LAK on r²SCAN geometries gives an O atom (bonded to 1 In and 3 Zn; 2.63 Å from the defect) at interstitial H (charge -1; as H on metal; nearest metals In at 1.9 Å, Zn at 2.1 Å, Ga at 2.1 Å, Zn at 2.3 Å and In at 3.1 Å) in amorphous InGaZnO4 (remark: such values missed their lab check; a learned potential made the glass; usually not the lowest form at this charge) a quadrupole coupling C_Q of ¹⁷O of -2.30 MHz.